the amorphous Ta₀.₆Pr₀.₄O₂.₁/4H-SiC interface was studied in r²SCAN with hybrid band edges (remark: a learned potential made the glass; this method failed a lab check: barrier for electrons; 4f levels left out), where its ΔEc (Ta₀.₆Pr₀.₄O₂.₁ minus 4H-SiC) equals 0.282 eV.
PbTe [Fm-3m] was studied in r²SCAN+rVV10, where its calculated energy gap including spin-orbit interaction equals 0.25 eV. When it is measured, the band gap is 0.32 eV (direct).
Within r²SCAN+rVV10 with HSE06 band edges, I-4 InPS4(100) on Pmc21 AlInN2(100) [wurtzite (11-20)] is found to have a valence band offset of InPS₄ with respect to AlInN₂ of -0.53 eV and a conduction band offset of InPS₄ with respect to AlInN₂ of 0.42 eV.
the TiAl(101)/CaO(100) interface was studied in r²SCAN+rVV10 with HSE06 band edges (remark: this method failed a lab check: a barrier's change between two metals on one substrate), where its electron injection barrier equals 1.68 eV and its hole injection barrier equals 3.64 eV.